At the r²SCAN level, SrLa2S2F4 [I4/mmm] shows a density of 5.15 g/cm³, an energy above competing phases of 1 meV/atom and a cohesive energy of 5.84 eV/atom. According to r2SCAN+rVV10, RbGeICl2 [Cm] (remark: without LO-TO splitting) has a highest zone-center phonon frequency of 240 cm-1.